First-principles data

compound; space group; system; method; remark; result; measured
niobium selenide (Nb2Se5); I4/mmm, No. 139; -; SevenNet-0 (machine-learned potential); -; "G_VRH 14.81 GPa; E_Hill 40.44 GPa; elastic stiffness c11 85.07 GPa; elastic stiffness c12 62.83 GPa; elastic stiffness c13 37.65 GPa; elastic stiffness c33 46.78 GPa"; -
Cu2ZnSiO4; P-3m1, No. 164; -; SevenNet-l3i5 (machine-learned potential); -; "G_VRH 34.92 GPa; E_Hill 97.28 GPa; elastic stiffness c11 189.5 GPa; elastic stiffness c12 105.5 GPa; elastic stiffness c13 117.6 GPa; elastic stiffness c33 368.4 GPa"; -
ordered GaP0.5As0.5; P3m1, No. 156; -; GFN1-xTB (tight binding); -; "G_VRH 34.49 GPa; E_Hill 87.51 GPa; elastic stiffness c11 113.6 GPa; elastic stiffness c12 44.29 GPa; elastic stiffness c13 29.78 GPa; elastic stiffness c33 132.9 GPa"; -
Sc2GaAl3N6; P3m1; -; PET-OMAD-S+D3(BJ) (machine-learned potential); -; "G_VRH 166.5 GPa; E_Hill 403.3 GPa; elastic stiffness c11 492.2 GPa; elastic stiffness c12 125.0 GPa; elastic stiffness c13 85.16 GPa; elastic stiffness c33 520.3 GPa"; -
ordered HgSe0.5Te0.5; R3m, No. 160; -; LDA; doubtful; "G_VRH 12.41 GPa; E_Hill 34.69 GPa; elastic stiffness c11 77.92 GPa; elastic stiffness c33 84.19 GPa; elastic stiffness c44 10.87 GPa; vt (polycrystal) 1.235 km/s"; -
TiMoCo4 intermetallic; F-43m, No. 216; -; EAM (force field); -; "G_VRH 68.24 GPa; E_Hill 180.0 GPa; elastic stiffness c11 236.6 GPa; elastic stiffness c12 130.4 GPa; elastic stiffness c44 80.70 GPa"; -
InGa2PAs2; I-4m2, No. 119; -; MACE-MPA-0 (machine-learned potential); -; "G_VRH 30.51 GPa; E_Hill 78.93 GPa; elastic stiffness c11 109.8 GPa; elastic stiffness c12 26.20 GPa; elastic stiffness c13 51.50 GPa; elastic stiffness c33 96.35 GPa"; -
RuCu3; Cmmm; -; PET-OMat-S (machine-learned potential); -; "G_VRH 68.07 GPa; E_Hill 180.7 GPa; ν_VRH 0.327; polycrystalline longitudinal elastic wave velocity vl 5.224 km/s; vt (polycrystal) 2.646 km/s; Debye temperature ΘD from the average sound velocity 381.0 K"; -
Mn2Cu3Ni3 intermetallic; P4mm, No. 99; -; PET-OMat-S (machine-learned potential); -; "G_VRH 65.58 GPa; E_Hill 171.1 GPa; elastic stiffness c11 198.8 GPa; elastic stiffness c12 114.7 GPa; elastic stiffness c13 124.3 GPa; elastic stiffness c33 187.2 GPa"; -
ScAlN2; P3m1; -; PET-OMat-S (machine-learned potential); -; "G_VRH 61.63 GPa; E_Hill 163.4 GPa; elastic stiffness c11 248.1 GPa; elastic stiffness c12 108.2 GPa; elastic stiffness c13 123.3 GPa; elastic stiffness c33 204.9 GPa"; -
indium gallium aluminum antimonide (InGaAlSb3); P1, No. 1; P1-ordered, unlike-pair fraction 62%; PET-OMAD-S (machine-learned potential); -; "G_VRH 23.69 GPa; E_Hill 60.60 GPa; largest normal-mode wavenumber at the simulation cell's Brillouin-zone center 302.5 1/cm; energy per atom referenced to the Cm atomic arrangement 0.317 meV/atom; ν_VRH 0.279; empirically estimated Vickers hardness 3.577 GPa"; -
TiCu intermetallic; R-3m, No. 166; -; EAM (force field); doubtful: it relaxed to a cell whose proportions differ from the given one's by over 8%; "G_VRH 29.03 GPa; E_Hill 78.66 GPa; elastic stiffness c11 159.9 GPa; elastic stiffness c12 71.08 GPa; elastic stiffness c13 51.71 GPa; elastic stiffness c33 147.3 GPa"; TiCu (amorphous): Young's modulus = 98.6 GPa
TiNbN2; Pmm2; -; MACE-MPA-0 (machine-learned potential); -; "G_VRH 143.3 GPa; E_Hill 375.6 GPa; ν_VRH 0.311; polycrystalline longitudinal elastic wave velocity vl 8.788 km/s; vt (polycrystal) 4.605 km/s; Debye temperature ΘD from the average sound velocity 703.2 K"; -
Li2InSn intermetallic; Fm-3m, No. 225; at 2 gigapascals; GGA-PBEsol; -; "G_VRH 21.86 GPa; E_Hill 57.00 GPa; elastic stiffness c11 60.00 GPa; elastic stiffness c12 42.56 GPa; elastic stiffness c44 39.73 GPa; ν_VRH 0.304"; -
potassium mercury chloride (KHgCl3); Pm-3m, No. 221; -; SevenNet-l3i5 (machine-learned potential); -; "G_VRH 9.28 GPa; E_Hill 25.01 GPa; elastic stiffness c11 44.79 GPa; elastic stiffness c12 18.80 GPa; elastic stiffness c44 7.38 GPa; ν_VRH 0.348"; -
PrTiO2S; P4/mmm, No. 123; -; MACE-MPA-0 (machine-learned potential); not the ground state; "G_VRH 46.26 GPa; E_Hill 125.3 GPa; elastic stiffness c11 261.3 GPa; elastic stiffness c12 158.6 GPa; elastic stiffness c13 70.25 GPa; elastic stiffness c33 205.0 GPa"; -
SnBi2Sb2Te7; P-3m1, No. 164; -; PBE+D3(BJ); -; "G_VRH 26.35 GPa; E_Hill 65.16 GPa; elastic stiffness c11 80.39 GPa; elastic stiffness c12 18.20 GPa; elastic stiffness c13 29.83 GPa; elastic stiffness c33 56.16 GPa"; -
Ti3VSi3Ge; Pm, No. 6; -; PET-OMat-S (machine-learned potential); -; "G_VRH 76.66 GPa; E_Hill 195.1 GPa"; -
C; R-3; -; Tersoff (force field); doubtful; "G_VRH 357.5 GPa; E_Hill 819.2 GPa; total-energy difference E − E_P63/mmc 772.0 meV/atom; ν_VRH 0.146; empirically estimated Vickers hardness 53.99 GPa; polycrystalline longitudinal elastic wave velocity vl 15.36 km/s"; C (diamond, Fd-3m): shear modulus = 536 GPa (treated as isotropic solid), Young's modulus = 1140 GPa, Poisson's ratio = 0.07 (CVD), Knoop hardness = 7000 kgf/mm² (298 K), longitudinal speed of sound = 18500 m/s
ReO3-type WO3; -; -; PET-OMAD-S (machine-learned potential); -; "G_VRH 125.0 GPa; E_Hill 318.3 GPa; total-energy difference E − E_P-421m 20.58 meV/atom; ν_VRH 0.273; polycrystalline longitudinal elastic wave velocity vl 7.575 km/s; vt (polycrystal) 4.231 km/s"; -
diamond-cubic Ge; -; -; PET-MAD-S 1.6 (machine-learned potential); -; "G_VRH 35.94 GPa; E_Hill 89.88 GPa; elastic stiffness c11 95.33 GPa; elastic stiffness c12 42.37 GPa; elastic stiffness c44 44.09 GPa; ν_VRH 0.250"; shear modulus = 54.8 GPa, Young's modulus = 131.6 GPa (isotropic aggregate from single-crystal data), C11 = 129.8 GPa (diamond structure, elastic wave velocity), C12 = 48.2 GPa (single crystal), C44 = 67.2 GPa (single crystal), Poisson's ratio = 0.278 (cubic)
Nb4CN3; R-3m, No. 166; -; PET-OMAD-S (machine-learned potential); -; "G_VRH 137.4 GPa; E_Hill 355.2 GPa; elastic stiffness c11 441.7 GPa; elastic stiffness c12 179.2 GPa; elastic stiffness c13 222.3 GPa; elastic stiffness c33 437.9 GPa"; -
lead titanium tin oxide (Pb2TiSnO6); P4/mmm, No. 123; -; MACE-MPA-0 (machine-learned potential); -; "G_VRH 80.81 GPa; E_Hill 207.7 GPa; elastic stiffness c11 274.2 GPa; elastic stiffness c12 109.2 GPa; elastic stiffness c13 106.2 GPa; elastic stiffness c33 259.2 GPa"; -
trigonal Te; P3221; -; SevenNet-0 (machine-learned potential); doubtful: it relaxed to a cell whose proportions differ from the given one's by over 8%; "G_VRH 8.06 GPa; E_Hill 23.00 GPa; elastic stiffness c11 60.41 GPa; elastic stiffness c12 45.36 GPa; elastic stiffness c13 47.92 GPa; elastic stiffness c33 61.81 GPa"; shear modulus = 16.7 GPa (A8), Young's modulus = 41.16 GPa (hexagonal), C11 = 32.7 GPa (trigonal, single crystal, constant electric field), C12 = 9 GPa (single crystal, 293 K, ultrasonic), C13 = 25.7 GPa (trigonal, single crystal, 298 K), C33 = 71 GPa (single crystal)
WGeSi; C2/m, No. 12; -; PET-OMAD-S (machine-learned potential); -; "G_VRH 151.9 GPa; E_Hill 363.5 GPa; ν_VRH 0.196; polycrystalline longitudinal elastic wave velocity vl 6.010 km/s; vt (polycrystal) 3.694 km/s; Debye temperature ΘD from the average sound velocity 501.8 K"; -
ordered GaP0.6As0.4; Imm2, No. 44; -; PET-OMAD-S+D3(BJ) (machine-learned potential); -; "G_VRH 42.63 GPa; E_Hill 108.2 GPa; ν_VRH 0.269; empirically estimated Vickers hardness 6.437 GPa; polycrystalline longitudinal elastic wave velocity vl 5.304 km/s; vt (polycrystal) 2.981 km/s"; -
TaNbC2; P4/mmm; -; PET-MAD-S 1.6 (machine-learned potential); -; "G_VRH 134.1 GPa; E_Hill 337.9 GPa; elastic stiffness c11 401.8 GPa; elastic stiffness c12 231.9 GPa; elastic stiffness c13 67.75 GPa; elastic stiffness c33 574.9 GPa"; -
Pt2Ni2GeSi; Cm; -; SevenNet-l3i5 (machine-learned potential); doubtful: it relaxed to a cell whose proportions differ from the given one's by over 8%; "G_VRH 29.68 GPa; E_Hill 83.92 GPa; ν_VRH 0.414; polycrystalline longitudinal elastic wave velocity vl 4.206 km/s; vt (polycrystal) 1.614 km/s; Debye temperature ΘD from the average sound velocity 222.1 K"; -
Ru2CoSn; Fm-3m; -; MACE-MPA-0 (machine-learned potential); -; "G_VRH 74.39 GPa; E_Hill 198.5 GPa; elastic stiffness c11 251.9 GPa; elastic stiffness c12 172.9 GPa; elastic stiffness c44 113.5 GPa; ν_VRH 0.334"; -
yttrium indium gallium antimonide (YInGaSb3); C2/m, No. 12; -; PET-OMat-S (machine-learned potential); -; "G_VRH 12.18 GPa; E_Hill 33.25 GPa; ν_VRH 0.365; polycrystalline longitudinal elastic wave velocity vl 2.979 km/s; vt (polycrystal) 1.375 km/s; Debye temperature ΘD from the average sound velocity 152.9 K"; -
FePt2Li intermetallic; P4/mmm, No. 123; -; MACE-MPA-0 (machine-learned potential); not the ground state; "G_VRH 62.50 GPa; E_Hill 165.9 GPa; elastic stiffness c11 240.3 GPa; elastic stiffness c12 111.8 GPa; elastic stiffness c13 141.9 GPa; elastic stiffness c33 176.0 GPa"; -
ordered Ta0.25Nb0.75Co2; R3m, No. 160; -; SevenNet-l3i5 (machine-learned potential); -; "G_VRH 71.85 GPa; E_Hill 194.9 GPa; elastic stiffness c11 335.0 GPa; elastic stiffness c12 183.0 GPa; elastic stiffness c13 167.9 GPa; elastic stiffness c33 326.8 GPa"; -